Calculations on one impact of a neutral 15 eV Ar atom on fluorinated (-111) facet of m-HfO2 carrying 18.3 F per nm² (incident along the normal, aimed at a point 0.1 Å from the highest atom, which is F, on a line that passes 0.08 Å from F 1.8 Å above the top and 0.69 Å from Hf at the top, slab at 0 K) with r2SCAN molecular dynamics (remark: not checked against measurements; one trajectory, not a mean) yield a number of the slab's bonds left broken (between the atoms that remain, after relaxing) of 5 and a number of new bonds in the slab (between the atoms that remain, after relaxing) of 5.